Compound	Symmetry	Method	Optimally tuned α_SR [%]	Spread Ω of the Wannier function used in the optimal tuning [Å²]
Cu2CdSiSeS3	Cm	an optimally tuned hybrid (PBE-based)	27.0	0.72
Sc₂TeO₆	#150	an optimally tuned hybrid (PBE-based)	26.2	1.36
Cu2AlBSe4	I-4	an optimally tuned hybrid (PBE-based)	26.2	3.66
PbCa₃S₄	#47	an optimally tuned hybrid (PBE-based)	29.1	3.75
As₂Te₂Se	#166	an optimally tuned hybrid (PBE-based)	16.1	5.05
3R-ScAgO₂	-	an optimally tuned hybrid (PBE-based)	34.3	1.02
LaOS	Cmce	an optimally tuned hybrid (PBE-based)	29.4	2.25
Al2GeTe	I-42d	an optimally tuned hybrid (PBE-based)	26.7	4.01
Lu₂Ba₃O₆	#139	an optimally tuned hybrid (PBE-based)	25.5	1.51
kawazulite (Bi₂Te₂Se)	-	an optimally tuned hybrid (PBE-based)	20.0	5.24
rutile-type ZrO₂	-	an optimally tuned hybrid (PBE-based)	25.4	1.15
Mg₃TeSe₂	#71	an optimally tuned hybrid (PBE-based)	36.9	2.98